{"formula": "Ga3AlAs4", "sg": "P-42m", "case": "Fe substituting for Ga (site 2 of 2), under -1.2% of biaxial strain in the (001) plane, 1 in 12", "xc": "MACE-MPA-0 (machine-learned potential)", "substitution energy [eV]": 1.52}